Calculated properties

r2SCAN meta-GGA predicts that a neutral strontium self-interstitial (Sr_{i}) in SrRhAs (No. 194) (relative to the pure elements, supercell of 24 atoms) has an E_f of 2.87 eV.